Calculated properties

formula	symmetry	case	method	remark	⁶⁷Zn HFC tensor eigenvalue of least magnitude [MHz]	⁶⁷Zn principal hyperfine coupling constant (intermediate in magnitude) [MHz]	⁶⁷Zn A-tensor principal value (largest by magnitude) [MHz]
wurtzite ZnO	P6$_3$mc	zinc-site vacancy next to a silicon-on-zinc substitution, charge +1, spin 1/2, about C1 symmetry, nucleus: Zn with 4 O at 1.94 to 2.00 Å, 2.0 Å from the atom with the most spin, the lower in isotropic coupling's size of 2 such	hybrid DFT (HSE06)	the isotropic part lacks core polarization	-15.4	-16.6	-20.9